DFT results

Task: estimate the PBEsol result for MgZnAsI (space group P3m1).
Answer: directional harmonic mean hole mass ⟨1/mh*⟩⁻¹ 0.369 m_e, isotropic shear modulus μ (Hill approximation) 8.85 GPa, Young's modulus (Voigt–Reuss–Hill average) 24.05 GPa, C11 56.57 GPa and C12 37.44 GPa

Q: What does rev-vdW-DF2 give for Pb2Sb2O5 (space group P-3m1)?
A: The calculated density is 8.182 g/cm3, the ⟨dNN⟩ is 2.421 angstrom, the lattice parameter along the a axis is 3.589 angstrom, the lattice constant c is 13.43 angstrom and the average distance from the Pb site to its 6 nearest neighbors is 2.586 angstrom.